At the PBEsol level, ScAlPAs (Cm) shows a static dielectric constant ε$_0$ of 12.9.

According to PBEsol, CsRbMg$_2$Cl$_6$ (Fm$\bar{3}$m) has a static dielectric constant ε$_0$ of 9.3.